First-principles data

| formula | symmetry | case | theory | remark | result |
|---|---|---|---|---|---|
| vacuum-separated HfO₂ (101) slab containing 8 cation planes and constructed from the non-centrosymmetric orthorhombic structure (space group Pca2_1) | - | polar axis c, Δn(O²⁻) = +1 at the positive face and −1 at the negative face per 36 Å² cell | r2SCAN on r2SCAN+rVV10 geometries | not checked against measurements; includes the effect of the field from its faces' net charge; the bare film is only metastable | reaction energy ΔEr for placing charges on the bare slab's two surfaces (per pair, exothermic if negative) -0.508 eV |
| alpha-Al₂O₃ | - | pair made of a native O interstitial and Cl replacing O, charge 0, spin 1/2, about C1 symmetry, nucleus: O with 3 Al at 1.81 to 1.98 Å and 1 O at 1.86 Å, part of the defect, 1.86 Å from the atom with the most spin | PBEsol on HSE06 geometries | this charge is never the stable one | ¹⁷O A_iso -51.8 MHz; anisotropic ¹⁷O hyperfine coupling constant b (A∥ = a + 2b) -75.6 MHz; electric quadrupole interaction constant eQV_zz/h of O-17 -4.92 MHz; atomic spin population (Voronoi partitioning) 0.435 electrons |
| gaseous InCl(OH) | - | name: chloro(hydroxo)indium | binary-encounter-Bethe (BEB) theory on G0W0 levels//ωB97X-D3(BJ) | this method missed its lab check | peak total electron-impact ionisation cross-section 9.86 Å² |
| hydroxylated α-cristobalite SiO₂(101) (single silanols, 4.9 OH/nm²) | - | band of the antisymmetric N-H stretch of NH2 bonded to Hf (one mode per cell) at the reacting site after the step O-HfI3* + NH3 → O-HfI2(NH2)* + HI (earlier: HfI4 binds at O-H and loses I as HI), 1.6 nm² surface cell | DFT (PBEsol) | such values missed their lab check in r2SCAN+rVV10; another conformer than in r2SCAN+rVV10; the product may have lower forms | harmonic vibrational wavenumber ν̃ 3476 cm⁻¹ |
| β-Ga2O3 | C2/m | Be on Ga's site next to interstitial Li, charge +1, spin 1/2, on the Ga site with 4 O at a mean 1.84 Å, about Cs symmetry, nucleus: Ga with 4 O at 1.82 to 1.89 Å, 4.25 Å from the atom with the most spin, mean of 2 alike | r2SCAN on HSE06 geometries | the isotropic part lacks core polarization; in a test radical the isotropic part was over 25% off the all-electron value | gallium-69 contact hyperfine constant -11.1 MHz; b(⁶⁹Ga) (axial hf term, A∥ = a + 2b) 1.16 MHz |
| otherwise H-covered Si(001)-2×1 | - | reaction PHC(CH3)3* → PH2* + CH2C(CH3)2(g) (β-hydride elimination; the group's β H atom goes to the P atom that bore the alkyl) at the two atoms of one dimer (Si-PHC(CH3)3 and Si-H), 2.36 nm² cell | HSE06-D3(BJ)//r2SCAN+rVV10 | not checked against measurements | ΔE to the non-interacting products (reaction energy) 1.26 eV; reaction energy to the adsorbed products, before desorption 0.91 eV; desorption energy of the gas-phase product 0.35 eV |
| m-ZrO₂(1̄11) (clean) | - | reaction ZnEt* → Zn* + Et* (further dissociation; following ZnEt2 → ZnEt* + Et*; the grafted Zn is bonded to one O of the surface), 1.33 nm² supercell | transition-state theory on HSE06-D3(BJ)//r2SCAN+rVV10 | not checked against measurements; the saddle may be that of another motion | base-10 logarithm of the barrier-crossing rate constant in s⁻¹ at 100 °C -15.7; base-10 logarithm of the barrier-crossing rate constant in s⁻¹ at 200 °C -9.9; base-10 logarithm of the barrier-crossing rate constant in s⁻¹ at 300 °C -6.0; base-10 logarithm of the barrier-crossing rate constant in s⁻¹ at 400 °C -3.4 |
| IrO₂ | P4₂/mnm | vacancy-mediated migration of Pd, substitutional on the Ir site, paired with an Ir vacancy, chemical potentials limited by the elemental phases or spontaneous vacancy formation, competing compounds neglected | RPBE on r2SCAN geometries | the same calculation in r2SCAN missed its lab check; a structure wasn't relaxed in its final electronic state; diffusion in real samples may be far faster | activation energy of diffusion with equilibrium vacancies, Ir-rich 6.01 eV; activation energy of diffusion with equilibrium vacancies, O-rich 4.18 eV |
| single added water, H₂O or 2OH, in amorphous Ga–Zn–O (Ga:Zn = 1:2 at.) | - | mean over sites beside voids | HISS | a learned potential made the glass; not checked against measurements, and a related check on crystals missed | energy difference ΔE (two hydroxyls minus intact molecule) -0.51 eV |
| indium zinc oxide (amorphous, 1 In per 5 Zn) | - | Zn atom (bonded to 4 O; 3.94 Å from the defect) at an O vacancy holding two H (charge +2; as one H on metal and a hydroxyl; the missing O was bonded to 4 Zn; nearest metals Zn at 1.9 Å, Zn at 2.0 Å, Zn at 2.2 Å, Zn at 2.4 Å and Zn at 2.7 Å) | DFT (r2SCAN) | not checked against measurements; a learned potential made the glass; without the cell's charged background, about 0.2 eV higher per unit of positive charge; with the core hole its sign may differ | initial-state Zn 1s core-level shift (CLS) from the mean Zn binding energy in the defect-free film 0.42 eV; initial-state chemical shift of the Zn 1s XPS binding energy from the same atom's defect-free value 0.06 eV |
| loss of one Br atom from adsorbed Hf(NH)Br₄ to the Hf/N-terminated HfN(100) surface, leaving Hf(NH)Br₃* and Br* | - | - | rev-vdW-DF2 | - | length of the breaking Hf-Br bond in the transition state 4.38 Å; ν_imag of the transition state (magnitude, slab frozen) 13 cm⁻¹; Bader charge on the adsorbate in the transition state (net) -1.55 e; zero-point energy correction to the forward activation energy 0.00 eV |
| Rh substituting for one Ti atom 4.2 Å below the (100) surface of TiN | - | - | RPBE on rescaled rev-vdW-DF2 geometries | the same calculation in rev-vdW-DF2 missed its lab check on pure metals | substitution energy E_sub (Rh on the Ti site, elemental solid reference states) 5.48 eV |